DFT results

An In atom (bonded to 6 O; 2.69 Å from the defect) at interstitial H (charge -1; as a hydroxyl; nearest metals In at 2.6 Å, In at 2.7 Å, In at 2.7 Å, In at 2.9 Å and In at 3.5 Å) in In₂O₃ in the amorphous phase was studied in HSE06 on r2SCAN geometries (remark: such values missed their lab check, which had only other elements; a learned potential made the glass; it may ionize in a larger cell; metals trap two of the electrons, and in HSE06 such forms are almost never as stable as charge +1; includes a lasting rearrangement of the glass), where its ¹¹⁵In quadrupolar coupling constant C_Q equals 219 MHz.

The band of the antisymmetric deformation of CH3 bonded to C (2 modes per cell) at the reacting site before the step O-Ru(EtCp)* + N2H4 → O-Ru(NHNH2)* + EtCpH (earlier: Ru(EtCp)(dmpd) binds at O-H and loses dmpd as Hdmpd; dmpd = 2,4-dimethylpentadienyl) on α-cristobalite SiO2(101) with 4.9 single silanols per nm² (1.6 nm² cell) was studied in PBEsol (remark: not checked against measurements; another conformer than in r2SCAN+rVV10), where its out-of-plane IR intensity per cell equals 6.0 km/mol.